DFT results

bare RuAl(110), surface Ru atom (bonded to 6 Al and 4 Ru, and to 2 O of the adsorbate; 0.1 Å above the adsorbate-free surface's top heavy atom) beside reacted O3 (split into 3 × O (on Al and Ru)), coverage 1.00 per nm² | r2SCAN ΔSCF on r2SCAN+rVV10 geometries (remark: its lab check passed, but had no case like this; other products may be lower) | ΔE_B(Ru 3d5/2) relative to the substrate line: 0.82 eV | initial-state component of the Ru 3d5/2 binding energy shift with respect to the substrate line: 0.96 eV | final-state contribution to the Ru 3d5/2 core-level shift relative to the substrate peak: -0.14 eV
gaseous (2,4-dimethylpentadienyl)(ethylcyclopentadienyl)ruthenium (Ru(EtCp)(dmpd)), Ru atom (bonded to 10 C), one molecule in free space | HSE06 ΔSCF on r2SCAN+rVV10 geometries (remark: its lab check passed, but lacked some of these elements; less sure for a transition metal in a compound) | core-level Ru 3d5/2 binding-energy shift (relative to Ru bonded to 10 C in gaseous RuCp2): -0.15 eV
clean W(110) surface, Ru atom (bonded to 4 W of the surface) of reacted RuO4 (split into Ru (on W) and 4 × O (on W)), adsorbate coverage of 0.88 per nm² | PBEsol ΔSCF on r2SCAN+rVV10 geometries (remark: not checked against measurements; other products may be lower; less sure for a transition metal in a compound) | Ru 3d5/2 binding energy shift relative to Ru bonded to 4 O in gas-phase RuO₄, with the work function of the adsorbate-free surface added: -10.97 eV
Ru(0001) slab with an ordered (2×2) overlayer of O adatoms in threefold hcp positions (¼ monolayer), Ru atom (in C7H9Ru; bonded to 5 C, and to O and 4 Ru of the surface) of the adsorbed product of the step Ru(EtCp)2 → Ru(EtCp)* + EtCp*, adsorbate coverage of 0.99 per nm² | PBEsol ΔSCF on r2SCAN+rVV10 geometries (remark: not checked against measurements; the product may have lower forms; less sure for a transition metal in a compound) | core-level Ru 3d5/2 binding-energy shift (relative to Ru bonded to 10 C in gaseous Ru(EtCp)2, after adding the adsorbate-free surface's work function): -0.21 eV
amorphous SiO₂ after drying, with 1.4 free OH/nm² and exposed, strained Si centers, Ru atom (bonded to H and 10 C) of intact adsorbed (2,4-dimethylpentadienyl)(ethylcyclopentadienyl)ruthenium, adsorbate coverage of 0.69 per nm² | PBEsol ΔSCF on r2SCAN+rVV10 geometries (remark: not checked against measurements; one small patch, and a learned potential made the glass; the surface is metastable, as it has a lower form; less sure for a transition metal in a compound) | core-level Ru 3d5/2 binding-energy shift (relative to Ru bonded to 10 C in gaseous Ru(EtCp)(dmpd)): 1.87 eV
clean Ir(111) surface, Ru atom (in O3Ru; bonded to 3 O, and to Ir of the surface) of reacted RuO4 (split into O3Ru (on Ir) and O (on Ir)), adsorbate coverage of 0.98 per nm² | r2SCAN ΔSCF on r2SCAN+rVV10 geometries (remark: not checked against measurements; other products may be lower; less sure for a transition metal in a compound) | Ru 3d5/2 binding energy shift relative to Ru bonded to 4 O in gas-phase RuO₄, with the work function of the adsorbate-free surface added: -8.16 eV | Ru 3d5/2 BE shift due to initial-state effects, relative to Ru with bonds to 4 O in RuO₄ vapor, with the adsorbate-free surface's WF added: -3.84 eV | core-hole screening part of ΔE_B(Ru 3d5/2) relative to Ru coordinated by 4 O in RuO₄(g), with the adsorbate-free work function Φ added: -4.32 eV
hydroxyl-covered monoclinic HfO₂(-111) with OH densities of 2.3 nm⁻² (terminal) and 2.3 nm⁻² (bridging), Ru atom (bonded to 10 C) of intact adsorbed RuCp2, adsorbate coverage of 0.76 per nm² | r2SCAN ΔSCF on r2SCAN+rVV10 geometries (remark: not checked against measurements; less sure for a transition metal in a compound) | core-level Ru 3d5/2 binding-energy shift (relative to Ru bonded to 10 C in gaseous RuCp2): -0.28 eV | initial-state part of the Ru 3d5/2 shift (relative to Ru bonded to 10 C in gaseous RuCp2): 0.67 eV | final-state (screening) part of the Ru 3d5/2 shift (relative to Ru bonded to 10 C in gaseous RuCp2): -0.95 eV
H-covered Si(100)-p(2×1) with all dimers doubly occupied (one H per dimer Si), Ru atom (in C7H10Ru; bonded to H and 5 C, and to 2 Si of the surface) of the adsorbed product of the step Si-H* + Ru(EtCp)(dmpd) → Si-Ru(EtCp)* + Hdmpd (dmpd = 2,4-dimethylpentadienyl), adsorbate coverage of 0.85 per nm² | PBEsol ΔSCF on r2SCAN+rVV10 geometries (remark: not checked against measurements; the product may have lower forms; less sure, as electrons probably drifted into a level that the hole pulls down; less sure for a transition metal in a compound) | core-level Ru 3d5/2 binding-energy shift (relative to Ru bonded to 10 C in gaseous Ru(EtCp)(dmpd)): -1.03 eV